Calculated properties

According to transition-state theory on rev-vdW-DF2//r2SCAN+rVV10 (no better than guessing on published processes), the initial uptake of HfCl4 with no inhibitor on bare Cu(111) versus aminated monoclinic HfO2(001), with 3.8 bridging NH2 and 3.8 bridging OH per nm² (precursor pressure of 10 Pa) (remark: this method missed its lab check on sticking probabilities; first steps on ideal surfaces, not a film's selectivity; the limits are for a further step that takes 1 s or no time; the slab has a lower form; this approach missed its lab check on selectivity; uptake on nitrided HfO2 may be too high) has a lower limit of log10 of the uptake rate on Cu(111) over that on nitrided HfO2 (150 °C) of -8.8, a lower limit of log10 of the uptake rate on Cu(111) over that on nitrided HfO2 (250 °C) of -10.2, a lower limit of log10 of the uptake rate on Cu(111) over that on nitrided HfO2 (350 °C) of -11.1, a upper limit of log10 of the uptake rate on Cu(111) over that on nitrided HfO2 (150 °C) of 0.0, a upper limit of log10 of the uptake rate on Cu(111) over that on nitrided HfO2 (250 °C) of 0.0 and a upper limit of log10 of the uptake rate on Cu(111) over that on nitrided HfO2 (350 °C) of -0.1.